Simulation summary

Task: estimate the a mean-field microkinetic model on RPBE//rev-vdW-DF2 (worse than guessing on published processes) result for thermal ALD of molybdenum on Mo(110) with MoCl5 as the precursor, followed by O2 and then H2 (doses: 10 Pa for 2 s then 100 Pa for 10 s then 100 Pa for 10 s, with 5 s purges) (remark: this model missed its lab check; saturation is unsure, as dense layers rebuild the surface; no growth of Mo, with solid Mo4O11 favoured; that may be false, as this functional puts deposition too far uphill).
Answer: net Mo growth per cycle (100 °C) 0.00 atoms/nm², net Mo growth per cycle (200 °C) 0.00 atoms/nm² and net Mo growth per cycle (300 °C) 0.00 atoms/nm²